Computed values

We ran r2SCAN+rVV10 on I41/amd LuPO4(100) on F-43m InAs(110) and found that its work of separation is 0.82 J/m², its shortest distance across is 2.27 Å and its interface dipole is 0.02 eV.
We ran r2SCAN+rVV10 on Pm-3m YZn(110) on Pnma CaSc2O4(101) (remark: this method failed a lab check: work of separation) and found that its work of separation is 1.07 J/m².
We ran r2SCAN+rVV10 on a β-TeO3 (11-20)/tetragonal AlInAs2 (100) [zincblende (110)] junction and found that its work of separation is 3.03 J/m², its shortest distance across is 1.68 Å and its interface dipole is 2.98 eV.
When Pmc21 AlInN2(100) [wurtzite (11-20)] on Pnnm RuP2(010) is calculated with r2SCAN+rVV10, the work of separation is 2.27 J/m², the shortest distance across is 1.69 Å and the interface dipole is -0.52 eV.
We ran r2SCAN+rVV10 on a rhombohedral MoS2 (0001)/tetragonal CuAlS2 (101) junction and found that its work of separation is 0.27 J/m², its shortest distance across is 2.27 Å and its interface dipole is -0.31 eV.
When an orthorhombic NiSi (001)/cubic PbTe (100) junction is calculated with r2SCAN+rVV10 (remark: this method failed a lab check: work of separation), the work of separation is 1.09 J/m².
We ran r2SCAN+rVV10 on P63/mmc Cd(0001) on Pm-3m LuMg(111) and found that its work of separation is 2.08 J/m², its shortest distance across is 2.92 Å and its contact potential is 0.96 eV.
We ran r2SCAN+rVV10 on an Ag (001) coating on Bi2O3 (010) (remark: this method failed a lab check: a work of adhesion's change between two substrates) and found that its work of separation is 0.65 J/m², its work of adhesion (at most twice the metal's surface energy) is 0.65 J/m² and its contact angle is 120 degrees.
When Im-3m Mo(110) on I41/a BaMoO4(001) is calculated with r2SCAN+rVV10 (remark: this method failed a lab check: work of separation), the work of separation is 1.42 J/m².
We ran r2SCAN+rVV10 on a cubic Cu3Au (100)/orthorhombic Sb2S3 (100) junction (remark: this method failed a lab check: work of separation) and found that its work of separation is 1.17 J/m².
We ran r2SCAN+rVV10 on a rhombohedral RbErO2 (10-14)/orthorhombic SnS (100) junction and found that its work of separation is 0.57 J/m², its shortest distance across is 2.17 Å and its interface dipole is -1.95 eV.
When a Ta (110) coating on TeO2 (100) is calculated with r2SCAN+rVV10 (remark: the interface didn't stay intact; this method failed its lab check), the work of separation is 5.16 J/m², the work of adhesion (at most twice the metal's surface energy) is 5.16 J/m² and the contact angle is 37 degrees.